orthorhombic ordered Pb2SnSe2Te0.5S0.5 (space group Amm2); PBEsol; formation energy -0.5 eV per atom